Calculated properties

According to PBE, a two-dimensional (2D) nanosheet of ordered PtSe0.5S1.5 (remark: doubtful: it includes the strain energy of another functional's geometry) has a mixing energy relative to isostructural PtS2 and PtSe2 sheets of 6.751 meV/atom.